crystal; space group; theory; Drude plasma energy ħΩ_p [eV]; rms electron group velocity at E_F [×10⁵ m/s]; ρ_0λ product [×10⁻¹⁶ Ω m²]; ω_p,min [eV]; maximum plasma frequency [eV]; resistivity scaling figure of merit ρλ for the best axis [×10⁻¹⁶ Ω m²]
PtRhFeW; I-4m2, No. 119; r2SCAN; 4.86; 5.64; 12.4; 4.79; 4.90; 12.3
Au4Zr; Pnma, No. 62; r2SCAN; 3.53; 4.89; 21.5; 3.09; 4.21; 16.4
Cr3Ta2Ge; P63/mmc, No. 194; r2SCAN; 2.65; 3.48; 25.8; 2.56; 2.69; 25.7
NiKAs; C2/m, No. 12; r2SCAN+rVV10; 2.03; 2.68; 35.1; 1.37; 2.74; 23.1